- monoclinic Ba2HgCdTe4 (No. 11): r2SCAN+rVV10 net magnetic moment μ 0.0 Bohr magnetons per atom
- tetragonal Ho2MgSi2 (No. 127): r²SCAN V/N 21 Å³/atom
- trigonal LiLu2O2N (No. 164): r²SCAN optical dielectric constant calculated with r2SCAN 4.96
- monoclinic anhydrous magnesium oxalate (MgC2O4) (No. 14): HSE net magnetic moment μ 0.0 Bohr magnetons per atom
- monoclinic ThTiCl8 (No. 5): r2SCAN+rVV10 net magnetic moment μ 0.0 Bohr magnetons per atom
- monoclinic BaAu2(SO4)4 (No. 12): G0W0 from r2SCAN (with r2SCAN's spin-orbit coupling added) computed direct QP gap (G₀W₀+SOC) 4.69 eV, computed G₀W₀+SOC gap difference Eg(direct) − Eg(fundamental) 0.01 eV
- Ba2ScPaO6 (I4/m): r²SCAN clamped-ion dielectric permittivity ε(∞) 4.32, wavenumber of the lowest optical phonon at the Γ point -13 1/cm, highest zone-centre phonon wavenumber with the longitudinal-optical (LO) correction 756 1/cm
- rhombohedral AgBiGe3Te5 (No. 160): r2SCAN+rVV10 ρ 7.04 g/cm^3, signed distance to the hull of all other phases (positive above) 44 meV/atom, cohesive energy per atom 3.12 eV per atom
- 2H-niobium(IV) telluride (No. 194): r2SCAN+rVV10 (remark: the magnetic order is undecided) maximum on-site magnetic moment 0.59 μB, saturation magnetization 0.00 T, magnitude of the spin polarization at the Fermi level 0.0 %, E(lowest non-FM order) − E(FM) -1 meV per magnetic atom
- trigonal Na2SiH6 (No. 164): r²SCAN V/N 9 Å³/atom
- LaRu2P2 (I4/mmm): r2SCAN, at 300 K with vibrations phonon-corrected volume V at 300 K from the r2SCAN meta-GGA 17.94 Å³/atom
- trigonal Al3AsO6 (No. 147): r2SCAN+D4 (remark: without LO-TO splitting) highest optical phonon frequency at Γ 864 1/cm